{"formula": "non-crystalline In–Ga–Zn oxide with [In]:[Ga]:[Zn] = 10:1:1", "case": "O atom (bonded to 3 In and 1 Zn; 3.53 Å from the defect) at interstitial H (charge -1; as H on metal; nearest metals In at 1.9 Å, In at 2.2 Å, In at 2.6 Å, In at 3.2 Å and In at 3.3 Å)", "xc": "r2SCAN", "remark": "not checked against measurements; a learned potential made the glass; usually not the lowest form at this charge; without the cell's charged background, about 0.2 eV higher per unit of positive charge; with the core hole its sign may differ", "initial-state contribution to the O 1s binding energy shift from the average over O atoms in the defect-free film [eV]": 0.50, "O 1s BE shift (initial state only, same atom, defective minus pristine) [eV]": 0.01}
{"formula": "amorphous InGaZnO4 with a low mass density of 5.24 g cm⁻³", "case": "O atom (bonded to 2 In and 1 Ga; 3.06 Å from the defect) at interstitial H (charge +1; as a hydroxyl; nearest metals In at 2.6 Å, In at 2.6 Å, In at 2.9 Å, Ga at 3.1 Å and In at 3.1 Å)", "xc": "r2SCAN", "remark": "not checked against measurements; a learned potential made the glass; without the cell's charged background, about 0.2 eV higher per unit of positive charge; with the core hole its sign may differ", "initial-state contribution to the O 1s binding energy shift from the average over O atoms in the defect-free film [eV]": 0.23, "O 1s BE shift (initial state only, same atom, defective minus pristine) [eV]": 0.16}
{"formula": "non-crystalline In–Ga–Zn oxide with [In]:[Ga]:[Zn] = 1:3:6", "case": "O atom (bonded to 2 In and 2 Zn; 3.13 Å from the defect) at an O vacancy (charge +2; the missing O was bonded to 4 Zn; nearest metals Zn at 2.2 Å, Zn at 2.3 Å, Zn at 2.5 Å, Zn at 2.6 Å and Zn at 2.7 Å)", "xc": "r2SCAN", "remark": "not checked against measurements; a learned potential made the glass; without the cell's charged background, about 0.2 eV higher per unit of positive charge; with the core hole its sign may differ", "initial-state contribution to the O 1s binding energy shift from the average over O atoms in the defect-free film [eV]": 0.08, "O 1s BE shift (initial state only, same atom, defective minus pristine) [eV]": 0.09}
{"formula": "non-crystalline In–Ga–Zn oxide with [In]:[Ga]:[Zn] = 2:3:1", "case": "O atom (bonded to 1 In and 2 Ga; 2.70 Å from the defect) at an O vacancy holding one H (charge +1; as H on metal; the missing O was bonded to 2 In and 1 Ga; nearest metals Ga at 1.7 Å, In at 2.1 Å, In at 3.3 Å, In at 3.5 Å and Ga at 3.6 Å)", "xc": "r2SCAN", "remark": "not checked against measurements; a learned potential made the glass; without the cell's charged background, about 0.2 eV higher per unit of positive charge; with the core hole its sign may differ", "initial-state contribution to the O 1s binding energy shift from the average over O atoms in the defect-free film [eV]": 0.16, "O 1s BE shift (initial state only, same atom, defective minus pristine) [eV]": 0.15}
{"formula": "amorphous InGaO_x (In/Ga = 2/1)", "case": "O atom (bonded to 1 In and 2 Ga; 3.88 Å from the defect) at an O vacancy (charge +2; the missing O was bonded to 3 In and 1 Ga; nearest metals Ga at 2.1 Å, In at 2.2 Å, In at 2.6 Å, In at 2.6 Å and Ga at 3.3 Å)", "xc": "r2SCAN", "remark": "not checked against measurements; a learned potential made the glass; without the cell's charged background, about 0.2 eV higher per unit of positive charge; with the core hole its sign may differ", "initial-state contribution to the O 1s binding energy shift from the average over O atoms in the defect-free film [eV]": 0.94, "O 1s BE shift (initial state only, same atom, defective minus pristine) [eV]": 0.47}
{"formula": "non-crystalline In–Ga–Zn oxide with [In]:[Ga]:[Zn] = 2:1:3", "case": "O atom (bonded to 4 In; 2.73 Å from the defect) at an O vacancy holding two H (charge +2; as one H on metal and a hydroxyl; the missing O was bonded to 1 In and 2 Zn; nearest metals Zn at 1.9 Å, In at 2.2 Å, Zn at 2.4 Å, In at 3.1 Å and Zn at 3.6 Å)", "xc": "r2SCAN", "remark": "not checked against measurements; a learned potential made the glass; without the cell's charged background, about 0.2 eV higher per unit of positive charge; with the core hole its sign may differ", "initial-state contribution to the O 1s binding energy shift from the average over O atoms in the defect-free film [eV]": 0.52, "O 1s BE shift (initial state only, same atom, defective minus pristine) [eV]": 0.44}
{"formula": "non-crystalline In–Ga–Zn oxide with [In]:[Ga]:[Zn] = 2:2:1", "case": "O atom (bonded to 1 In, 1 Ga and 1 Zn; 3.97 Å from the defect) at interstitial H (charge +1; as a hydroxyl; nearest metals Ga at 2.3 Å, Ga at 2.5 Å, Ga at 2.6 Å, In at 2.7 Å and In at 3.5 Å)", "xc": "r2SCAN", "remark": "not checked against measurements; a learned potential made the glass; includes a lasting rearrangement of the glass; without the cell's charged background, about 0.2 eV higher per unit of positive charge; with the core hole its sign may differ", "initial-state contribution to the O 1s binding energy shift from the average over O atoms in the defect-free film [eV]": 0.26, "O 1s BE shift (initial state only, same atom, defective minus pristine) [eV]": 0.01}
{"formula": "amorphous InZnO_x (In/Zn = 1/2)", "case": "O atom (bonded to 5 Zn; 3.59 Å from the defect) at interstitial H (charge +1; as a hydroxyl; nearest metals Zn at 2.4 Å, Zn at 2.6 Å, Zn at 2.6 Å, Zn at 2.6 Å and Zn at 2.7 Å)", "xc": "r2SCAN", "remark": "not checked against measurements; a learned potential made the glass; the structure isn't a minimum in HSE06; without the cell's charged background, about 0.2 eV higher per unit of positive charge; with the core hole its sign may differ", "initial-state contribution to the O 1s binding energy shift from the average over O atoms in the defect-free film [eV]": -0.15, "O 1s BE shift (initial state only, same atom, defective minus pristine) [eV]": -0.05}
{"formula": "amorphous In-Ga-Zn oxide (In:Ga:Zn = 5:1:6)", "case": "O atom (bonded to 1 Ga and 2 Zn; 2.70 Å from the defect) at an O vacancy holding one H (charge +1; as H on metal; the missing O was bonded to 1 In, 1 Ga and 2 Zn; nearest metals Zn at 1.9 Å, In at 2.0 Å, Ga at 2.9 Å, Zn at 3.5 Å and Zn at 3.6 Å)", "xc": "r2SCAN", "remark": "not checked against measurements; a learned potential made the glass; includes a lasting rearrangement of the glass; without the cell's charged background, about 0.2 eV higher per unit of positive charge; with the core hole its sign may differ", "initial-state contribution to the O 1s binding energy shift from the average over O atoms in the defect-free film [eV]": -0.16, "O 1s BE shift (initial state only, same atom, defective minus pristine) [eV]": 0.04}
{"formula": "amorphous In-Ga oxide (In:Ga = 1:1)", "case": "O atom (bonded to 3 In and 1 Ga; 3.35 Å from the defect) at interstitial H (charge +1; as a hydroxyl; nearest metals Ga at 2.4 Å, In at 2.7 Å, Ga at 3.0 Å, Ga at 3.0 Å and In at 3.1 Å)", "xc": "r2SCAN", "remark": "not checked against measurements; a learned potential made the glass; without the cell's charged background, about 0.2 eV higher per unit of positive charge; with the core hole its sign may differ", "initial-state contribution to the O 1s binding energy shift from the average over O atoms in the defect-free film [eV]": -0.04, "O 1s BE shift (initial state only, same atom, defective minus pristine) [eV]": -0.16}
{"formula": "amorphous Ga-Zn oxide (Ga:Zn = 5:1)", "case": "O atom (bonded to 2 Ga and 1 Zn; 2.86 Å from the defect) at interstitial H (charge -1; as a hydroxyl; nearest metals Ga at 2.3 Å, Ga at 2.4 Å, Ga at 2.4 Å, Ga at 2.9 Å and Ga at 3.0 Å)", "xc": "r2SCAN", "remark": "not checked against measurements; a learned potential made the glass; metals trap two of the electrons, and in HSE06 such forms are almost never as stable as charge +1; without the cell's charged background, about 0.2 eV higher per unit of positive charge; with the core hole its sign may differ", "initial-state contribution to the O 1s binding energy shift from the average over O atoms in the defect-free film [eV]": -0.10, "O 1s BE shift (initial state only, same atom, defective minus pristine) [eV]": -0.41}
{"formula": "non-crystalline In–Ga–Zn oxide with [In]:[Ga]:[Zn] = 2:1:2", "case": "O atom (bonded to 2 In and 1 Ga; 2.54 Å from the defect) at interstitial H (charge -1; as H on metal; nearest metals Ga at 1.7 Å, In at 1.9 Å, In at 3.0 Å, Ga at 3.0 Å and In at 3.2 Å)", "xc": "r2SCAN", "remark": "not checked against measurements; a learned potential made the glass; usually not the lowest form at this charge; without the cell's charged background, about 0.2 eV higher per unit of positive charge; with the core hole its sign may differ", "initial-state contribution to the O 1s binding energy shift from the average over O atoms in the defect-free film [eV]": -0.28, "O 1s BE shift (initial state only, same atom, defective minus pristine) [eV]": -0.17}
{"formula": "amorphous Ga-Zn oxide (Ga:Zn = 1:1)", "case": "O atom (bonded to 2 Ga and 1 Zn; 3.66 Å from the defect) at interstitial H (charge -1; as H on metal; nearest metals Ga at 1.6 Å, Zn at 2.4 Å, Ga at 3.0 Å, Ga at 3.2 Å and Zn at 3.3 Å)", "xc": "r2SCAN", "remark": "not checked against measurements; a learned potential made the glass; usually not the lowest form at this charge; without the cell's charged background, about 0.2 eV higher per unit of positive charge; with the core hole its sign may differ", "initial-state contribution to the O 1s binding energy shift from the average over O atoms in the defect-free film [eV]": 0.32, "O 1s BE shift (initial state only, same atom, defective minus pristine) [eV]": 0.04}
{"formula": "amorphous InZnO_x (In/Zn = 5/1)", "case": "O atom (bonded to 3 In; 1.72 Å from the defect) at interstitial H (charge +1; as a hydroxyl; nearest metals In at 2.5 Å, In at 2.7 Å, In at 2.8 Å, In at 2.8 Å and In at 2.9 Å)", "xc": "r2SCAN", "remark": "not checked against measurements; a learned potential made the glass; without the cell's charged background, about 0.2 eV higher per unit of positive charge; with the core hole its sign may differ", "initial-state contribution to the O 1s binding energy shift from the average over O atoms in the defect-free film [eV]": -0.11, "O 1s BE shift (initial state only, same atom, defective minus pristine) [eV]": 0.17}
{"formula": "non-crystalline In–Ga–Zn oxide with [In]:[Ga]:[Zn] = 3:1:2", "case": "O atom (bonded to 3 In and 1 Zn; 3.17 Å from the defect) at an O vacancy (charge 0; the missing O was bonded to 2 In and 1 Ga; nearest metals In at 1.7 Å, In at 2.3 Å, Ga at 2.4 Å, Ga at 3.1 Å and Zn at 3.5 Å)", "xc": "r2SCAN", "remark": "not checked against measurements; a learned potential made the glass; it may ionize in a larger cell; with the core hole its sign may differ", "initial-state contribution to the O 1s binding energy shift from the average over O atoms in the defect-free film [eV]": -0.10, "O 1s BE shift (initial state only, same atom, defective minus pristine) [eV]": -0.19}
{"formula": "non-crystalline In–Ga–Zn oxide with [In]:[Ga]:[Zn] = 1:1:4", "case": "O atom (bonded to 1 Ga and 3 Zn; 3.94 Å from the defect) at interstitial H (charge -1; as H on metal; nearest metals Zn at 1.6 Å, Zn at 1.9 Å, Zn at 2.6 Å, Zn at 2.8 Å and Zn at 2.9 Å)", "xc": "r2SCAN", "remark": "not checked against measurements; a learned potential made the glass; usually not the lowest form at this charge; includes a lasting rearrangement of the glass; without the cell's charged background, about 0.2 eV higher per unit of positive charge; with the core hole its sign may differ", "initial-state contribution to the O 1s binding energy shift from the average over O atoms in the defect-free film [eV]": 0.41, "O 1s BE shift (initial state only, same atom, defective minus pristine) [eV]": -0.12}
{"formula": "amorphous InGaO_x (In/Ga = 3/1)", "case": "O atom (bonded to 3 In; 3.36 Å from the defect) at an O vacancy holding one H (charge -1; as H on metal; the missing O was bonded to 4 In; nearest metals Ga at 1.6 Å, In at 2.2 Å, In at 2.3 Å, In at 2.6 Å and In at 3.7 Å)", "xc": "r2SCAN", "remark": "not checked against measurements; a learned potential made the glass; it may ionize in a larger cell; metals trap two of the electrons, and in HSE06 such forms are almost never as stable as charge +1; without the cell's charged background, about 0.2 eV higher per unit of positive charge; with the core hole its sign may differ", "initial-state contribution to the O 1s binding energy shift from the average over O atoms in the defect-free film [eV]": 0.04, "O 1s BE shift (initial state only, same atom, defective minus pristine) [eV]": 0.15}
{"formula": "amorphous In2O3", "case": "O atom (bonded to 3 In; 3.47 Å from the defect) at interstitial H (charge +1; as a hydroxyl; nearest metals In at 2.6 Å, In at 2.7 Å, In at 2.8 Å, In at 2.9 Å and In at 3.1 Å)", "xc": "r2SCAN", "remark": "not checked against measurements; a learned potential made the glass; without the cell's charged background, about 0.2 eV higher per unit of positive charge; with the core hole its sign may differ", "initial-state contribution to the O 1s binding energy shift from the average over O atoms in the defect-free film [eV]": -0.24, "O 1s BE shift (initial state only, same atom, defective minus pristine) [eV]": 0.16}
{"formula": "amorphous GaZnO_x (Ga/Zn = 1/5)", "case": "O atom (bonded to 4 Zn; 3.58 Å from the defect) at interstitial H (charge -1; as a hydroxyl; nearest metals Ga at 2.4 Å, Zn at 2.5 Å, Zn at 2.5 Å, Zn at 2.6 Å and Zn at 3.0 Å)", "xc": "r2SCAN", "remark": "not checked against measurements; a learned potential made the glass; it may ionize in a larger cell; metals trap two of the electrons, and in HSE06 such forms are almost never as stable as charge +1; includes a lasting rearrangement of the glass; without the cell's charged background, about 0.2 eV higher per unit of positive charge; with the core hole its sign may differ", "initial-state contribution to the O 1s binding energy shift from the average over O atoms in the defect-free film [eV]": -0.26, "O 1s BE shift (initial state only, same atom, defective minus pristine) [eV]": -0.10}
{"formula": "non-crystalline In–Ga–Zn oxide with [In]:[Ga]:[Zn] = 4:2:3", "case": "O atom (bonded to 1 In, 1 Ga and 1 Zn; 2.63 Å from the defect) at an O vacancy holding one H (charge +1; as H on metal; the missing O was bonded to 3 In; nearest metals In at 2.0 Å, In at 2.2 Å, In at 2.2 Å, Ga at 3.0 Å and Zn at 3.1 Å)", "xc": "r2SCAN", "remark": "not checked against measurements; a learned potential made the glass; without the cell's charged background, about 0.2 eV higher per unit of positive charge; with the core hole its sign may differ", "initial-state contribution to the O 1s binding energy shift from the average over O atoms in the defect-free film [eV]": 0.36, "O 1s BE shift (initial state only, same atom, defective minus pristine) [eV]": 0.44}
{"formula": "amorphous In-Ga-Zn oxide (In:Ga:Zn = 1:1:2)", "case": "O atom (bonded to 1 In, 1 Ga and 2 Zn; 3.67 Å from the defect) at an O vacancy holding two H (charge 0; as two H on metals; the missing O was bonded to 1 In and 3 Zn; nearest metals Zn at 1.8 Å, In at 2.1 Å, Zn at 2.1 Å, Zn at 2.6 Å and Zn at 3.5 Å)", "xc": "r2SCAN", "remark": "not checked against measurements; a learned potential made the glass; with the core hole its sign may differ", "initial-state contribution to the O 1s binding energy shift from the average over O atoms in the defect-free film [eV]": 0.28, "O 1s BE shift (initial state only, same atom, defective minus pristine) [eV]": 0.11}
{"formula": "amorphous In-Ga-Zn oxide (In:Ga:Zn = 1:3:2)", "case": "O atom (bonded to 2 In and 1 Ga; 3.37 Å from the defect) at interstitial H (charge +1; as a hydroxyl; nearest metals Zn at 2.5 Å, In at 2.7 Å, Zn at 2.8 Å, Ga at 3.0 Å and Zn at 3.0 Å)", "xc": "r2SCAN", "remark": "not checked against measurements; a learned potential made the glass; without the cell's charged background, about 0.2 eV higher per unit of positive charge; with the core hole its sign may differ", "initial-state contribution to the O 1s binding energy shift from the average over O atoms in the defect-free film [eV]": -0.18, "O 1s BE shift (initial state only, same atom, defective minus pristine) [eV]": 0.26}
{"formula": "non-crystalline In–Ga–Zn oxide with [In]:[Ga]:[Zn] = 4:1:1", "case": "O atom (bonded to 3 In and 1 Zn; 2.58 Å from the defect) at an O vacancy holding one H (charge -1; as H on metal; the missing O was bonded to 3 In and 1 Zn; nearest metals Zn at 1.6 Å, In at 2.1 Å, In at 2.2 Å, In at 3.6 Å and In at 3.7 Å)", "xc": "r2SCAN", "remark": "not checked against measurements; a learned potential made the glass; it may ionize in a larger cell; metals trap two of the electrons, and in HSE06 such forms are almost never as stable as charge +1; includes a lasting rearrangement of the glass; without the cell's charged background, about 0.2 eV higher per unit of positive charge; with the core hole its sign may differ", "initial-state contribution to the O 1s binding energy shift from the average over O atoms in the defect-free film [eV]": 0.42, "O 1s BE shift (initial state only, same atom, defective minus pristine) [eV]": 0.24}
{"formula": "amorphous InZnO_x (In/Zn = 1/1)", "case": "O atom (bonded to 4 In; 3.70 Å from the defect) at an O vacancy (charge 0; the missing O was bonded to 3 In and 1 Zn; nearest metals Zn at 1.9 Å, In at 2.1 Å, In at 2.2 Å, In at 2.7 Å and Zn at 3.3 Å)", "xc": "r2SCAN", "remark": "not checked against measurements; a learned potential made the glass; the structure isn't a minimum in HSE06; it may ionize in a larger cell; with the core hole its sign may differ", "initial-state contribution to the O 1s binding energy shift from the average over O atoms in the defect-free film [eV]": -0.06, "O 1s BE shift (initial state only, same atom, defective minus pristine) [eV]": 0.03}
{"formula": "amorphous In-Zn oxide (In:Zn = 1:3)", "case": "O atom (bonded to 1 In and 3 Zn; to 1 In and 2 Zn without the defect; 3.13 Å from the defect) at an O vacancy holding one H (charge -1; as H on metal; the missing O was bonded to 4 Zn; nearest metals Zn at 1.3 Å, Zn at 1.7 Å, Zn at 1.7 Å, Zn at 2.8 Å and In at 3.3 Å)", "xc": "r2SCAN", "remark": "not checked against measurements; a learned potential made the glass; it may ionize in a larger cell; metals trap two of the electrons, and in HSE06 such forms are almost never as stable as charge +1; includes a lasting rearrangement of the glass; without the cell's charged background, about 0.2 eV higher per unit of positive charge; with the core hole its sign may differ", "initial-state contribution to the O 1s binding energy shift from the average over O atoms in the defect-free film [eV]": 0.05, "O 1s BE shift (initial state only, same atom, defective minus pristine) [eV]": 0.31}
{"formula": "amorphous InGaO_x (In/Ga = 1/2)", "case": "O atom (bonded to 2 In and 2 Ga; 3.40 Å from the defect) at an O vacancy holding one H (charge -1; as H on metal; the missing O was bonded to 1 In and 3 Ga; nearest metals In at 2.0 Å, Ga at 2.1 Å, Ga at 2.2 Å, Ga at 2.4 Å and Ga at 3.2 Å)", "xc": "r2SCAN", "remark": "not checked against measurements; a learned potential made the glass; metals trap two of the electrons, and in HSE06 such forms are almost never as stable as charge +1; without the cell's charged background, about 0.2 eV higher per unit of positive charge; with the core hole its sign may differ", "initial-state contribution to the O 1s binding energy shift from the average over O atoms in the defect-free film [eV]": 0.40, "O 1s BE shift (initial state only, same atom, defective minus pristine) [eV]": 0.18}